DFT results

oxygen vacancy near the a-SiO₂/a-InGaZnO₄ interface (5.4 Å into the amorphous InGaZnO4 from interface 1, at a site bonded to 2 Ga + 1 In + 1 Zn) was studied in HISS (remark: one site in one model; shallow levels aren't counted; a lower structure may be missing), where its only stable charge state within the gap of amorphous InGaZnO₄ equals 2 e.
Within HISS, oxygen vacancy near the a-Al₂O₃/a-InGaZnO₄ interface (5.1 Å into the amorphous Al2O3 from interface 2) (remark: one site in one model; shallow levels aren't counted; includes a wider rearrangement of the stack; a lower structure may be missing) is found to have an only stable charge state within the gap of amorphous InGaZnO₄ of 2 e.
Within HSE06, H_i point defect near the interface of a-HfO₂ on a-InGaZnO₄ (1.8 Å into the amorphous HfO2 from interface 1, bonded to 1 O at charge +1, bonded to 1 In + 1 Zn at charge -1) (remark: one site in one model; shallow levels aren't counted) is found to have an only stable charge state within the gap of amorphous InGaZnO₄ of 1 e.